{"compound": "Ir₃Co₄", "space_group": "R3̄m", "system": "(112̄0)-oriented surface, 3.9-Å-thick slab", "method": "r2SCAN", "magnetization M [Bohr magnetons per atom]": 1.2}
{"compound": "Y2O2BrI", "space_group": "P4mm", "method": "HSE06+D3", "theoretical energy gap [eV]": 4.5}
{"compound": "CaTl₃", "space_group": "Pm3̄m", "system": "neutral Tl_Ca, 32-site supercell", "method": "PBEsol", "average DOS within approximately ±0.4 eV of the Fermi level [states/eV per atom]": 0.514}
{"compound": "johachidolite (CaAlB₃O₇)", "system": "neutral V_O (site 2 of 3), supercell size: 48 atoms, reference: pure elements", "method": "r2SCAN", "formation energy [eV]": 6.9}
{"compound": "Ti₅In₁₁", "space_group": "P4mm", "system": "Hg_In (site 1 of 7), on 1 of 22 sublattice sites", "method": "MS0", "remark": "doubtful: it includes the strain energy of another functional's geometry", "substitutional energy [eV]": 0.1}
{"compound": "plattnerite (PbO₂)", "system": "(100)-oriented surface, 7.5-Å-thick slab", "method": "GW (G0W0 from r2SCAN)", "theoretical minimum direct energy gap [eV]": 1.810}
{"compound": "ScAl₂N₃", "space_group": "P3m1", "system": "neutral V_Al (site 2 of 4), supercell size: 48 atoms, reference: pure elements", "method": "r2SCAN", "formation energy [eV]": 8.6}
{"compound": "PdAu₇Ag₄", "space_group": "P1̄", "method": "HSE06", "average DOS within approximately ±0.4 eV of the Fermi level [states/eV per atom]": 0.223}
{"compound": "4H-ZnS", "space_group": "P63mc", "system": "As substituting for Zn (site 2 of 2), 1 in 16", "method": "PBEsol+D3", "remark": "doubtful: it includes the strain energy of another functional's geometry", "substitutional energy [eV]": 3.8}
{"compound": "MoNi₇", "space_group": "P6̄m2", "system": "neutral V_Ni (site 1 of 3), 24-site supercell", "method": "PBEsol", "average DOS within approximately ±0.4 eV of the Fermi level [states/eV per atom]": 1.381}
{"compound": "CaMgPd", "system": "(100) film, around 14 angstroms thick, outermost magnesium swapped out for indium", "method": "HSE06", "remark": "doubtful", "average DOS within approximately ±0.2 eV of the Fermi level [states/eV per atom]": 0.344}
{"compound": "YWO₄", "space_group": "Cmmm", "system": "neutral W_Y, 24-site supercell", "method": "HSE06", "average DOS within approximately ±0.4 eV of the Fermi level [states/eV per atom]": 0.257}